When the reaction BCl3(g) → BCl2* + Cl* (dissociative adsorption; the two halves go to neighbouring atoms of two dimers in one row) at whichever two nearby dimer atoms give the lowest path (bare Ge and bare Ge) on clean Ge(001)-2×1 (2.56 nm² cell) is calculated with r2SCAN+rVV10 (remark: this method missed its lab check on barriers; no saddle was found; the barrier from the intact adsorbed state is unknown), the activation barrier (from the start of the path) is 0.00 eV.
We ran harmonic transition-state theory on rev-vdW-DF2 on Ti(CH3)2* dissociation into Ti(CH3)* and CH3* on the N/Ti-terminated TiN(100) surface (remark: this method missed its lab check on barriers) and found that its log10 of the forward rate constant in s⁻¹ (200 °C) is -1.9, its log10 of the forward rate constant in s⁻¹ (300 °C) is 1.1, its log10 of the forward rate constant in s⁻¹ (400 °C) is 3.2 and its log10 of the backward rate constant in s⁻¹ (300 °C, per site at unit coverages) is 12.3.
When an In atom (bonded to 6 O; 3.45 Å from the defect) at interstitial H (charge -1; as H on metal; nearest metals Ga at 1.6 Å, Zn at 2.1 Å, Ga at 2.7 Å, Ga at 3.1 Å and Ga at 3.2 Å) in amorphous oxide with a metal composition of In:Ga:Zn = 1:2:1 is calculated with r2SCAN (remark: not checked against measurements; a learned potential made the glass; usually not the lowest form at this charge; includes a lasting rearrangement of the glass; without the cell's charged background, about 0.2 eV higher per unit of positive charge; with the core hole its sign may differ), the initial-state In 1s binding-energy shift (relative to its element's mean in the defect-free film) is -0.29 eV and the initial-state In 1s binding-energy shift (relative to the same atom without the defect) is -0.12 eV.
We ran scalar-relativistic r2SCAN on an isolated pair of neutral Ca and Pb atoms (lowest electronic state found) and found that its highest occupied orbital energy (2.2 Å apart) is -3.30 eV, its highest occupied orbital energy (2.4 Å apart) is -3.76 eV and its highest occupied orbital energy (2.6 Å apart) is -3.89 eV.
When (cyclopentadienyl)tris(dimethylamido)hafnium adsorbed on a full inhibitor layer of benzenethiol (bound by PhSH → C6H5* + S* + ½ H2; 2.0 per nm²), less one molecule per cell, on bare W(110) (1.48 nm² cell) is calculated with rev-vdW-DF2//r2SCAN+rVV10 (remark: not checked against measurements), the molecular adsorption energy (negative if bound) is -1.43 eV.
When a pair of neutral Ga and Ba atoms in vacuum (lowest state identified, atoms colliding head-on, vs. initial relative kinetic energy) is calculated with scalar-relativistic Hartree-Fock (remark: not checked against measurements), the distance of closest approach (at 1000 eV) is 0.661 Å and the distance of closest approach (at 3000 eV) is 0.4678 Å.
When an O atom (neighbours Ga at 1.87 Å (which has 4 O), Ga at 1.90 Å (4 O), In at 2.23 Å (5 O), In at 2.62 Å (5 O); 2.4 Å from the defect) at an O vacancy holding one H (charge +1; as H on metal; the missing O was bonded to 3 In; nearest metals In at 2.0 Å, In at 2.2 Å, In at 2.2 Å, Ga at 3.0 Å and Zn at 3.1 Å) in amorphous oxide with a metal composition of In:Ga:Zn = 4:2:3 is calculated with r2SCAN (remark: such values missed their lab check; a learned potential made the glass), the quadrupole coupling C_Q of ¹⁷O is 3.12 MHz and the field-gradient asymmetry η is 0.68.
When interstitial C at the Σ11 (113)[1-10] symmetric tilt grain boundary in L12 Al3Sc (number of solute atoms per unit GB area = 0.9 nm⁻²) is calculated with RPBE (remark: not checked against measurements), the segregation energy from the same sort of site in bulk Al3Sc (negative if bound) (most stable site) is -0.37 eV.
We ran DD-PBE0 on N on O's site in amorphous In-Ga oxide (In:Ga = 2:1) (at an O site originally bonded to Ga at 1.90 Å, In at 2.03 Å, In at 2.18 Å) (remark: a learned potential made the glass; not checked against measurements, and a related check on crystals missed; a single hole may be bound too weakly; one site in one model) and found that its transition level below conduction band (+1/0) is 0.50 eV, its transition level below conduction band (0/-1) is 0.37 eV, its transition level above valence band (+1/0) is 2.67 eV and its transition level above valence band (0/-1) is 2.80 eV.
When BN* → B* + N* on Si-terminated NbSi2(10-12) is calculated with r2SCAN+rVV10//rev-vdW-DF2 (remark: the same calculation in rev-vdW-DF2 missed its lab check; the surface itself rearranges), the activation barrier from the adsorbed reactant is 1.03 eV.
We ran r2SCAN on the O-site N dopant in amorphous InGaZnO (In/Ga/Zn = 2/1/2) (at the oxygen site bound to zinc at 1.93 and 1.93 Å and to indium at 2.16 and 2.22 Å prior to defect formation) (remark: a learned potential made the glass; not checked against measurements, and a related check on crystals missed; one site in one model) and found that its transition level above valence band (+1/-1) is 0.46 eV.
We ran r2SCAN on an O atom (bonded to 1 In, 1 Ga and 2 Zn; 2.82 Å from the defect) (the higher in shift of 2 such) at an O vacancy holding one H (charge -1; as H on metal; the missing O was bonded to 1 In, 1 Ga and 2 Zn; nearest metals Ga at 1.2 Å, Ga at 1.7 Å, Ga at 2.8 Å, Zn at 3.0 Å and In at 3.3 Å) in a-InGaZnO4 cooled at a rate of 3 × 10¹² K/s (remark: not checked against measurements; a learned potential made the glass; it may ionize in a larger cell; metals trap two of the electrons, and in HSE06 such forms are almost never as stable as charge +1; without the cell's charged background, about 0.2 eV higher per unit of positive charge; with the core hole its sign may differ) and found that its initial-state O 1s binding-energy shift (relative to its element's mean in the defect-free film) is 0.02 eV and its initial-state O 1s binding-energy shift (relative to the same atom without the defect) is -0.44 eV.
We ran PBEsol with a finer k-mesh on r2SCAN+rVV10 geometries on a metal-ferroelectric-metal stack of (001)-oriented P4mm BaTiO3 and Pt(001) electrodes at zero bias (13 cation planes thick, ending in BaO, fcc Pt strained to fit the film, abrupt single-domain model) (remark: the same calculation in r2SCAN+rVV10 missed its lab check; includes any change in the interface's bonding) and found that its change in the electron barrier on polarization switching (pointing away from the electrode minus toward it) is -0.41 eV.
We ran PBE0-D3(BJ)//ωB97X-D3(BJ) on the gas-phase ion-pair formation e⁻ + PH2(iPr) → PH(iPr)⁺ (rearranged) + H⁻ + e⁻ (remark: not checked against measurements) and found that its thermochemical threshold energy at 0 K is 10.45 eV.
We ran r2SCAN on an ordered alloy with iron at a site fraction x = 1/8 on the aluminum sublattice of AlN [P63mc, hexagonal] (hexagonal wurtzite, P3m1-symmetric Al7FeN8 cell with no net charge, stretched along [0001], free of lateral and shear stress) and found that its volume change (at 15% tensile strain) is 11.3 % and its volume change (at 17.5% tensile strain) is 14.0 %.
When an asymmetric 47° GB with boundary planes (-3 7 -6) and (-3 1 -6) in WSi2 with the C11b structure is calculated with r2SCAN (remark: not checked against measurements; a lower structure may exist), the grain boundary energy is 2.27 J/m².
When gaseous RuOClF3 is calculated with ωB97X-D3(BJ), the dipole moment is 2.18 D.
We ran r2SCAN+rVV10 on the reaction Cl* + H* → HCl (ligand's removal by adsorbed hydrogen; following HCl → Cl* + H*) on bare Ir(111) (1.02 nm² cell) and found that its H-Cl distance at the transition state (a bond that the reaction forms) is 1.37 Å, its H-Ir distance at the transition state (a bond that the reaction breaks) is 2.25 Å, its Cl-Ir distance at the transition state (a bond that the reaction breaks, shortest of 3) is 2.58 Å, its Cl-Ir distance at the transition state (a bond that the reaction breaks, longest of 3) is 3.93 Å and its lower bound on the transition state's imaginary frequency is 188 cm-1.
When the formation of dissolved [Ru(SO4)(H2O)5] from [Ru(H2O)6]²⁺ and SO4²⁻ in water with release of H2O (ligand, in any protonation state: sulfate) is calculated with DLPNO-CCSD(T)/CBS//B3LYP-D4 plus ωB97M-V/SMD solvation with no outer waters (remark: the same calculation in ωB97M-V/SMD missed its lab check; the method's mean absolute error on like measurements is 9.5 log units; a structure keeps a stray imaginary mode), the log10 of the binding constant at 25 °C is 12.5.
We ran transition-state theory on rev-vdW-DF2//r2SCAN+rVV10 on bis(dimethylamino)dimethylsilane adsorbed on non-crystalline Al2O3 with 7.2 surface OH groups per square nanometer (A = 1.11 nm² per cell) (remark: not checked against measurements; one patch of a glass that a learned potential made; the slab has a lower form) and found that its Arrhenius activation energy of molecular desorption (250 °C) is 1.12 eV, its log10 of the rate constant of molecular desorption in s⁻¹ (150 °C) is 7.7, its log10 of the rate constant of molecular desorption in s⁻¹ (250 °C) is 10.3 and its log10 of the rate constant of molecular desorption in s⁻¹ (350 °C) is 12.0.
We ran ωB97X-D3(BJ) on gaseous InMe3(thf)⁻ (doublet, in loosely held pieces, anion of: trimethyl(tetrahydrofuran)indium) (remark: the ion is at best metastable) and found that its Hirshfeld charge on the In atom is 0.10 e and its Hirshfeld spin population on the In atom is 0.74.
We ran ωB97M-V//ωB97X-D3(BJ) on the CFI + Cl⁺ + 2e⁻ channel in the electron ionization of gas-phase CFClI (remark: not checked against measurements) and found that its thermochemical threshold energy at 0 K is 15.70 eV.
When Be-doped, O-deficient tetragonal ZrO2 (P42/nmc) with Be on 6.25% of cation sites and compensating vacancies on 3.12% of O sites (unstressed, disorder represented by a single Zr30Be2O62 quasirandom cell) is calculated with r2SCAN+rVV10 (remark: not checked against measurements), the Hill bulk modulus is 183 GPa and the Hill shear modulus is 50 GPa.
We ran PW6B95-D3(BJ)//ωB97X-D3(BJ) on the gas-phase abstraction Al(CH3)2Cl + CH3 → Al(CH3)2 + CH3Cl and found that its reaction enthalpy at 298 K is 155.5 kJ/mol.